DFT results

## Fe8O9(OH)6 (C2)
r2SCAN+U+rVV10 results
atomic volume: 9.0 Å^3/atom

## bismuth scandium iridium oxide BiScIrO6 (P321)
r2SCAN+rVV10 results
atomic volume: 12.7 Å^3/atom